Simulation summary

According to DFT-PBEsol, orthorhombic ZnSb (-2% uniaxial strain along [100]) has an energy relative to the unstrained cell of 2.400 meV/atom and a uniaxial stress, positive in tension of -1.624 GPa.
At the PBE+D3(BJ) level, TlGaSeTe (P3m1) shows a formation energy of -0.20 eV/atom.
At the PBE+D3(BJ) level, ReSSe (P-3m1) shows a lowest optical phonon at the zone centre (negative if imaginary) of 24.37 cm⁻¹.
According to DFT-PBEsol, trirutile-type Li2TiF6 (-4.5% biaxial strain in the (001) plane) has a lowest optical phonon at the zone centre (negative if imaginary) of 37.57 cm⁻¹.